Calculated properties

## defect complex V_In + 2 H near the heterointerface of an amorphous HfO2 film on amorphous In2O3, 3.0 Å into the amorphous In2O3 from interface 1
TASK results
remark: one site in one model; one charge is only metastable; the glass itself may hold the carrier; includes a wider rearrangement of the stack; a broken-symmetry spin state; the same calculation in HSE06 missed its lab check
transition level above valence band of amorphous In2O3 (+4/+3): -0.21 eV